Computed values

Task: estimate the LDA result for wurtzite GaN with Si on 6.25% of the cation sites and compensating vacancies on 2.08% of the cation sites (stress-free, one quasi-random Ga44Si3N48 cell) (remark: the same calculation in r2SCAN+rVV10 missed its lab check).
Answer: optical permittivity perpendicular to c 5.57 and optical permittivity along c 5.74

Task: estimate the rev-vdW-DF2 result for the step NbCl₅* + H* → NbCl₄* + HCl* on NbSi₂(10-12) with Si termination (remark: this method missed its lab check; a lower path, on which other bonds change too, may exist).
Answer: activation barrier from the separately adsorbed reactants 2.09 eV

Q: What does ωB97M-V//ωB97X-D3(BJ) give for gaseous WOCl (name: chlorooxotungsten)?
A: The change in the cation's energy on relaxing from the neutral's geometry is -0.58 eV.

Task: estimate the optB88-vdW on rev-vdW-DF2 geometries result for an ordered monolayer of the alcohol C8H18O (R-OH → RO* + H*, R = octyl, H* on a surface anion) on clean (0001) facet of α-phase Al₂O₃ (1-molecule cell, 2.56 molecules/nm²) (remark: not checked against measurements).
Answer: reaction energy per molecule (from the uncoated surface and the gas, negative if favourable) -2.60 eV

Q: What does rev-vdW-DF2//r²SCAN+rVV10 give for the SF₆/m-ZrO₂(-111) adsorption system, fluorinated surface with 18.0 fluorine atoms/nm² (molecular adsorbate, areal density 0.75 nm⁻²) (remark: not checked against measurements; the surface is metastable, as it has a lower form)?
A: The adsorption energy (negative if bound) is -0.20 eV.

Q: What does r²SCAN with a full core hole give for an O atom (neighbours Ga at 1.82 Å (which has 4 O), In at 2.09 Å (5 O), In at 2.13 Å (5 O); 2.74 Å from the defect) at an O vacancy (charge +2; the missing O was bonded to 1 In and 2 Ga; nearest metals In at 2.2 Å, Ga at 3.0 Å, Ga at 3.0 Å, Zn at 3.1 Å and Ga at 3.4 Å) in amorphous multicomponent oxide with In, Ga and Zn cations in a mole ratio of 1:1:2 (remark: such values missed their lab check; a learned potential made the glass)?
A: The shift of the onset of the O K-edge absorption (relative to the same atom without the defect) is -0.65 eV and the shift of the centroid of the O K-edge absorption (relative to the same atom without the defect) is -0.11 eV.

Q: What does r²SCAN give for 1/3[1-100](0001) slip in Os (osmium) (space group P6₃/mmc, No. 194) (remark: not checked against measurements)?
A: The unstable stacking fault energy (relaxed only along the normal) is 1365 mJ/m², the fraction of the slip at the energy's maximum (relaxed only along the normal) is 0.55, the greatest restoring stress (relaxed only along the normal) is 25.64 GPa and the fault energy after the whole slip (relaxed only along the normal) is 825 mJ/m².

Q: What does ωB97X-D3(BJ) give for gaseous RhI3⁺ (doublet, rearranged, cation of: rhodium triiodide) (remark: a ground state's spin is unsure)?
A: The zero-point energy is 0.059 eV.

Q: What does r²SCAN on HSE06 geometries give for In on Si's site next to interstitial Si in diamond cubic Si (space group Fd-3m) (charge 0, spin 1/2, about Cs symmetry, nucleus: Si with 5 Si at 2.33 to 2.56 Å, 2.56 Å from the atom with the most spin, mean of 2 alike) (remark: probably depends on the cell's size; the isotropic part lacks core polarization)?
A: The isotropic ²⁹Si hyperfine coupling a is -33.2 MHz and the axial ²⁹Si hyperfine coupling b (A∥ = a + 2b) is -1.13 MHz.

Task: estimate the r²SCAN ΔSCF on r²SCAN+rVV10 geometries result for a C atom (bonded to H, 2 C and Hf; one of 5 alike) of intact adsorbed HfCp(NMe2)3 on clean (110) surface of molybdenum (adsorbed at an areal density of 0.89/nm²) (remark: its lab check passed, but had no case like this; the hole is probably overscreened in this small cell; a charge-transfer final state, so the main line may lie higher).
Answer: core-level C 1s binding energy (from the Fermi level, calibrated to one measured line) 285.32 eV

Task: estimate the RPBE at r²SCAN's lattice result for a carbon-for-silicon substitution (C_Si) in alpha-quartz silicon(IV) oxide (charge +1, C1 symmetry, local vibrational mode: the highest of 2) (remark: its lab check passed, but had no case like this).
Answer: harmonic wavenumber 1475 cm-1

Task: estimate the r²SCAN with a full core hole result for an O atom (of a hydroxyl; neighbours Ga at 1.88 Å (which has 4 O), Ga at 2.12 Å (5 O), In at 2.39 Å (6 O); H at 0.999 Å; 1.0 Å from the defect) at interstitial H (charge +1; as a hydroxyl; nearest metals Ga at 2.3 Å, Ga at 2.3 Å, Ga at 2.5 Å, Ga at 2.9 Å and In at 3.2 Å) in a-InGaO (In:Ga = 1:1) (1 eV broadening, energies calibrated against the measured ZnO peak) (remark: such values missed their lab check; a learned potential made the glass).
Answer: onset of the O K-edge absorption (where the cross-section reaches 0.25 Mb) 533.83 eV, centroid of the O K-edge absorption (over 528 to 548 eV) 539.79 eV, peak energy of the O K-edge absorption (1st of 3 peaks) 535.4 eV, peak energy of the O K-edge absorption (2nd of 3 peaks) 538.0 eV and peak energy of the O K-edge absorption (3rd of 3 peaks) 540.1 eV